## tetragonal Pb2Sn2Se3S (#139), pressure: 1 GPa
PET-OMat-S (machine-learned potential) results
cell volume per atom: 27.7 Å^3/atom